trigonal In2GaAs3 in P3m1, trigonal, (11-20) surface, film 6.3 angstroms in thickness by DFT (LDA) => ionization energy 5.05 eV